DFT results

Q: What does r2SCAN meta-GGA give for N-for-O substitution with extra F near the interface of a-SiO₂ capping a-InGaZnO₄ (model 2) (in the amorphous InGaZnO₄, 6.4 Å away from interface 1) (remark: one site in one model; includes a wider rearrangement of the stack; not checked against measurements)?
A: The F binding energy at fixed charge state q = +2 (free-atom reference, positive = bound) is 3.28 eV and the F binding energy at fixed charge state q = 0 (free-atom reference, positive = bound) is 3.05 eV.

Task: estimate the HISS result for a •C≡Si3 center with F added close to the SiO₂/4H-SiC{0001} interface (C-face (0001̄) 4H-SiC under study at interface 2 with SiO₂, defect depth 1.0 Å in the 4H-SiC) (remark: one site in one model; the site was built around H, so may be tight; a lower structure may be missing; not checked against measurements).
Answer: F binding energy at fixed charge state q = 0 (free-atom reference, positive = bound) 3.75 eV, BE vs. free F atom (EF at 4H-SiC VB edge, positive = bound) 3.75 eV, BE w.r.t. free F atom (positive = bound, midgap EF in 4H-SiC) 3.75 eV and E_bind(F) (isolated-atom reference, exothermic positive, EF = E_CBM of 4H-SiC) 2.27 eV